Computed values

Calculations on Rb₂TaSBr₅ (space group I4mm) (cell parameters taken from Cs₂TaSBr₅) with HSE06 yield a calculated smallest direct gap of 2.977 eV.
Calculations on kesterite Cu₂ZnGeS₄ (space group I4̄) (uniaxial strain ε = -1% along [110]) with PET-OMat-S (machine-learned potential) yield an energy relative to the unstrained cell of 0.567 meV/atom and a uniaxial stress, positive in tension of -0.965 GPa.
Calculations on Nb₄Co₃Ni₃Cu₂ (space group Pm) ((001) biaxial strain, ε_∥ = +1.6%, ε_⊥ = 0) with r2SCAN yield a density of states within about 0.4 eV of the Fermi level of 1.230 states/eV per atom, an energy relative to the unstrained cell of 10.40 meV/atom and a mean in-plane stress, positive in tension of 7.743 GPa.
Calculations on PtS2 (space group P-3m1) (on the lattice of NiS2) with vdW-DF-cx yield an elastic constant C13 of 88.01 GPa, an elastic constant C33 of 115.8 GPa, an elastic constant C44 of 124.6 GPa and a Poisson's ratio (Hill average) of 0.253.